Calculated properties

At the r2SCAN+rVV10 level, the reaction Na-O + H2O → Na-OH + H-O of one molecule with one Na-O bond in amorphous-phase Na2Si2O5 (at one 2.48 Å bond picked for a low transition state, with the attacked Na bonded to 4 O, and the leaving O to 1 Si and 3 Na at angles of 96°, 120° and 121° to the bond) (remark: a learned potential made the glass; other bonds change too; leaves out any barrier to the bond's final parting; includes a lasting rearrangement of the glass) shows a ZPE correction to the TS energy (relative to the gas-phase molecule and the empty glass) of 0.07 eV.
According to HSE06 on r2SCAN geometries, an H atom (neighbours Ga at 1.66 Å (which has 4 O), Zn at 1.84 Å (4 O); nearest O at 2.49 and 2.62 Å) at an O vacancy holding one H (charge -1; as H on metal; the missing O was bonded to 1 In, 1 Ga and 2 Zn; nearest metals Zn at 1.7 Å, Ga at 2.0 Å, Zn at 2.3 Å, In at 2.5 Å and Zn at 3.2 Å) in amorphous InGaZnO4 of low density (4.75 g/cm³) (remark: such values missed their lab check, which had only other elements; a learned potential made the glass; it may ionize in a larger cell; metals trap two of the electrons, and in HSE06 such forms are almost never as stable as charge +1) has a ²H quadrupole coupling constant C_Q of 0.071 MHz and an asymmetry parameter of the nuclear quadrupole interaction of 0.09.
At the RPBE//rev-vdW-DF2 level, SiH3SiH on Si-terminated TaSi2(10-12) (remark: the same calculation in rev-vdW-DF2 missed its lab check) shows an E_f (vs. SiH4(g), H2(g)) of -0.50 eV.
At the optB88-vdW//r2SCAN+rVV10 level, the reaction O-H* + Mo(C6H6)2 → O-Mo(C6H6)(C6H6·H)* on amorphous SiO2 film surface with an areal OH density of 4.1/nm² (1.45 nm² cell) (remark: r2SCAN+rVV10 missed its lab check on barriers; a lower path may exist; one patch of a glass that a learned potential made; the slab has a lower form) shows a surface reaction barrier starting from the adsorbed state of 0.79 eV.
At the r2SCAN+rVV10 level, the reaction BH3(g) → BH2* + H* (dissociative adsorption) at the two atoms of one dimer (bare Ge and bare Ge) on clean Ge(001)-2×1 with −3.0% in-plane biaxial strain (2.41 nm² cell) (remark: not checked against measurements; other bonds change too) shows an overall reaction energy, from the separated reactants to the product of -1.46 eV.
According to PBE0-D3(BJ)//ωB97X-D3(BJ), the RuH + H channel of gas-phase RuH2 dissociation (remark: not checked against measurements) has a bond dissociation energy (BDE) at 0 K of 2.51 eV.
At the scalar-relativistic LDA level, a free pair of neutral strontium and palladium atoms (lowest electronic state found, relative to the separate atoms) (remark: not checked against measurements) shows an interaction energy at a separation of 2.2 Å of -3.090 eV.
At the RPBE//r2SCAN+rVV10 level, the reaction SiH2Cl2(g) → SiHCl2* + H* (dissociative adsorption; SiHCl2 goes to the Ge atom and H to the Si atom) at the two atoms of one dimer (bare Ge and bare Si) on clean Ge(001)-(2×1) (2.56 nm² cell) (remark: not checked against measurements) shows an energy of adsorption before reaction, with negative values for bound states of 0.40 eV and an overall reaction energy, from the separated reactants to the product of -1.07 eV.
According to DD-PBE0 on HSE06 geometries, Al on Zr's site in HfZrO4 (space group Pc) (polar orthorhombic phase, Hf and Zr in alternate (001) planes, charge 0, spin 1/2, about C1 symmetry, nucleus: Zr with 7 O at 2.04 to 2.29 Å, 3.68 Å from the atom with the most spin) (remark: a lower, rearranged state exists) has a ⁹¹Zr nuclear quadrupole coupling constant (NQCC) of -19.8 MHz and a spin density integrated over the atom's Voronoi cell of -0.001 electrons.
At the HSEsol level, the Ga-B pair (Ga_{Si}–B_{Si}) in Si (in its lowest form at each charge) (remark: the spin is unsure) shows a relaxation volume in charge state 0 of -8.0 Å^3, a formation energy sensitivity to equibiaxial tensile strain in the (001) plane for the defect with charge 0, ∂E_form/∂ε of 62 meV/%, a lowest slope of formation energy vs. tensile strain among defect orientations, uniaxial stress along [110], charge 0 of 5 meV/% and a dE_f/dε for uniaxial stress ∥ [110] (ε > 0 in tension, q = 0, max. over orientations) of 53 meV/%.
According to rev-vdW-DF2, SiH2(CH3)2/Ni(111) (remark: some starts fell apart, so it may be short-lived) has a ΔZPVE on adsorption of 0 eV, a q_Bader(ads) of -0.03 e, a ΔΦ_ads at an area of 0.85 nm² per adsorbate of -0.03 eV and a highest harmonic vibrational frequency of the adsorbate of 3013 cm^-1.
At the dielectric-dependent r2SCAN hybrid on r2SCAN geometries level, the full screw dislocation in C (space group Fd-3m) (Burgers vector 1/2⟨110⟩, line along ⟨110⟩, lowest core structure found, dipole array with cores 10 Å apart) (remark: the same calculation in HSE06 missed its lab check) shows an E_HOMO − E_VBM(bulk), with bulk E_g = 5.59 eV of 0.03 eV and a LUMO energy above the bulk valence-band edge, with a bulk bandgap of 5.59 eV of 4.90 eV.
According to r2SCAN+rVV10, polar Pca2₁ Hf0.5Zr0.5O2 with cation-site fractions of 12.5% Al and 12.5% Nb (stress-free, one quasi-random Hf12Zr12Al4Nb4O64 cell, single domain, axis 1 the long one and 3 along the polarization as counted from fluorite) (remark: not checked against measurements; uncertain, as one strain is very soft; functionals disagree widely) has a d33 piezoelectric coefficient of -4.2 pm/V.
At the r2SCAN on HSE06 geometries level, a native O interstitial (O_{i}) in monoclinic ZrO2 (space group P2_1/c) (charge -1, spin 1/2, about C1 symmetry, nucleus: Zr with 8 O at 2.07 to 2.36 Å, 2.21 Å from the atom with the most spin) (remark: this charge is never the stable one) shows a ⁹¹Zr nuclear quadrupole coupling constant (NQCC) of 15.7 MHz and a spin density integrated over the atom's Voronoi cell of -0.013 electrons.
At the r2SCAN ΔSCF on r2SCAN+rVV10 geometries level, a C atom (in C4H10Al; bonded to 2 H, C and Al; one of 2 alike) of the adsorbed product of the step N-H* + AlEt3 → N-AlEt2* + C2H6 on AlN(10-10) with one NH2 on each surface Al atom and one H on each surface N atom (coverage 1.08 per nm²) (remark: not checked against measurements; the product may have lower forms) shows a C 1s BE shift from C bound to 2 H, C and Al in gas-phase TEAl of -1.62 eV, an initial-state part of the C 1s shift (relative to C bonded to 2 H, C and Al in gaseous AlEt3) of -0.42 eV and a final-state (screening) part of the C 1s shift (relative to C bonded to 2 H, C and Al in gaseous AlEt3) of -1.20 eV.
According to DFT-PBEsol, wz-GaN with Sc on 41.7% of all cation sites, added plane by plane to adjacent (0001) layers (stress-free, Ga28Sc20N48 cell) (remark: not checked against measurements) has a basal-plane static dielectric constant at fixed strain of 11.78 and an ε_33^S (static) of 12.92.
At the PBEsol on rescaled r2SCAN geometries level, a freestanding (111) thin film (t = 1.78 nm) of Ir (space group Fm-3m) (8 atomic layers, with 7.8 N atoms/nm² adsorbed in an ordered layer on the top face, 300 K, current along [1-21]) (remark: not checked against measurements) shows a G_ball/W of 33.7 G₀/nm, a ballistic electrical conductance divided by cross-section area of 1.48 ×10¹⁵ S/m², a ratio of ballistic conductance per cross-sectional area to that of the bulk of 0.729, a conductivity relative to bulk at the same constant relaxation time of 0.545 and a ballistic conductance relative to the clean film along the same crystal direction of 0.881.
According to DD-PBE0 on HSE06 geometries, the vacancy-P pair (V_{C}–P_{C}) in 4H-SiC (4H polytype, charge +2, spin 1/2, on the quasi-cubic site of C and the quasi-cubic site of C, about C1 symmetry) has a N↑ − N↓ summed over all C atoms of 0.32 electrons, a N↑ − N↓ summed over all P atoms of 0.01 electrons and a N↑ − N↓ summed over all Si atoms of 0.68 electrons.
At the r2SCAN ΔSCF on HSE06 geometries level, a Hf atom (bonded to 7 O at 2.08 to 2.29 Å; 4.8 Å into the amorphous HfO2 from the interface) in a stack of HfO2 on InGa3Zn2O8 (both amorphous) (remark: atoms' shifts narrowly missed their lab check; one small model of the interface; the frozen core made Hf's shifts 21% too large in test molecules) shows a Hf 4f CLS vs. mean BE inside a-HfO2 of -0.13 eV.
At the ωB97M-V//ωB97X-D3(BJ) level, the gas-phase dissociative ionization e⁻ + GaMe2(OPh) → GaMe2⁺ + OPh + 2 e⁻ (remark: not checked against measurements) shows a thermochemical threshold at 0 K of 9.35 eV.
At the r2SCAN with semicore states level, an In atom (bonded to 5 O at 2.09 to 2.18 Å) (the higher in coupling of 2 such) in amorphous In-Ga-Zn oxide (In:Ga:Zn = 2:1:2) (defect-free, quenched sample 3) (remark: such values missed their lab check, which had only other elements; a learned potential made the glass) shows a ¹¹⁵In quadrupole coupling C_Q (eQV_zz/h) of 318 MHz.
At the r2SCAN+rVV10 level, wurtzite GaN with 8.33% of the anions replaced by As (stress-free, Ga48N44As4 cell, single domain) (remark: this method missed its lab check) shows a d33 piezoelectric coefficient of 2.7 pm/V, a d31 piezoelectric coefficient of -1.3 pm/V, a d15 piezoelectric coefficient of -2.8 pm/V and an effective d33,f of a film clamped by its substrate, along c of 2.07 pm/V.
At the ωB97X-D3(BJ) level, gaseous CHClBrI⁻ (doublet, in loosely held pieces, anion of: bromochloroiodomethane) shows a Hirshfeld partial charge on carbon of -0.11 e, a Hirshfeld partial charge on hydrogen of 0.04 e, a Hirshfeld partial charge on chlorine of -0.04 e, a Hirshfeld partial charge on bromine of -0.04 e, a Hirshfeld partial charge on iodine of -0.84 e and a Hirshfeld N_α − N_β for the C atom of 0.67.
According to B2GP-PLYP-D3(BJ)//ωB97X-D3(BJ), the fragmentation of an isolated SeBr(NH2) molecule into SeBr⁻ and NH2 upon electron attachment (remark: not checked against measurements) has a thermochemical threshold at 0 K of 0.09 eV.
At the r2SCAN+rVV10 level, HO2 adsorbed on bare Cu(111) (coverage 1.14 per nm², intact) (remark: at best metastable, as a reacted form is lower in r2SCAN+rVV10) shows a shortest O(adsorbate)-Cu(surface) bond length of 1.98 Å, a largest change in O-O bond length on adsorption of 0.199 Å and a largest change in d(O–H) from the free to the adsorbed molecule of -0.006 Å.
At the optB88-vdW//rev-vdW-DF2 level, CHCNH2/Co(0001) (remark: the same calculation in rev-vdW-DF2 missed its lab check) shows a chemisorption or physisorption energy (negative if bound) of -2.98 eV and a ΔE_f (vs. CH4(g), NH3(g), H2(g)) of 2.06 eV.
According to DD-RSH-CAM, interstitial B (B_{i}) in rutile MgF2 has a shortest B–F bond length, q = +3 of 1.36 Å, a shortest B–F bond length, q = +1 of 1.46 Å, a shortest B–F bond length, q = 0 of 1.31 Å, a shortest B–F bond length, q = -1 of 1.42 Å, a shortest B–F bond length, q = -2 of 1.62 Å and a shortest B–F bond length, q = -3 of 1.84 Å.
At the DD-PBE0 level, interstitial H in amorphous In-Ga-Zn oxide (In:Ga:Zn = 5:1:6) (remark: a learned potential made the glass; not checked against measurements; only 8 of 28 sites gave a value; in r2SCAN it would probably ionise first at some sites; a larger cell would probably lower r2SCAN's barrier at most sites) shows a site-to-site spread (SD) of the lowest single-jump barrier, metal-site H to OH, q = -1 of 0.23 eV.
At the HSE06-D3//r2SCAN+rVV10 level, the H2O/anatase TiO2(101) adsorption system with a bare substrate (coverage 0.86 per nm², intact) shows an E_slab+ads − E_slab − E_ads,free of -0.92 eV.
At the r2SCAN + a Boltzmann size-effect model level, CrB-type CaSi (space group Cmcm) ((111) top surface, current in that plane and perpendicular to [1-10], single crystal with fully diffuse surfaces) (remark: not checked against measurements; its bulk resistivity comes from a calculation that missed its lab check) shows a thin-film resistivity at 295 K and 5 nm thickness of 66.7 μΩ cm, a thin-film resistivity at 295 K and 10 nm thickness of 50.9 μΩ cm and a thin-film resistivity at 295 K and 20 nm thickness of 42.3 μΩ cm.
At the HSE06 on r2SCAN geometries level, a Zn atom (neighbours O at 1.93, 2.02, 2.04, 2.05 and 2.28 Å; nearest metal Ga at 2.67 Å; 5.21 Å from the defect) at an O vacancy holding one H (charge 0; as H on metal; the missing O was bonded to 1 In, 1 Ga and 1 Zn; nearest metals In at 1.9 Å, Zn at 2.1 Å, Ga at 2.3 Å, In at 3.3 Å and In at 3.4 Å) in amorphous In-Ga-Zn oxide (In:Ga:Zn = 2:3:1) (remark: not checked against measurements; a learned potential made the glass; it may ionize in a larger cell; the isotropic part lacks core polarization; this form is never the stable one in HSE06) shows a zinc-67 isotropic hyperfine constant of 12.6 MHz, a smallest-magnitude ⁶⁷Zn A-tensor principal component of 11.9 MHz, a ⁶⁷Zn hyperfine principal value (intermediate in magnitude) of 12.1 MHz and a largest-magnitude principal value of the ⁶⁷Zn hyperfine tensor of 13.7 MHz.
According to HSE06 on r2SCAN geometries, an In atom (neighbours O at 2.14, 2.14, 2.19, 2.19, 2.20 and 2.31 Å; nearest metal Zn at 3.03 Å; 4.34 Å from the defect) at an O vacancy (charge +1; the missing O was bonded to 3 In; nearest metals In at 1.8 Å, In at 2.3 Å, In at 3.4 Å, In at 3.6 Å and In at 3.7 Å) in indium zinc oxide (amorphous, 2 In per 1 Zn) (remark: a learned potential made the glass; it may ionize in a larger cell; this form is never the stable one in HSE06) has an integrated s spin density within the atom's PAW sphere of 0.004 electrons, a l = 1 projected spin population in the atom's PAW augmentation sphere of 0.002 electrons and an on-site d spin population (PAW sphere) of 0.001 electrons.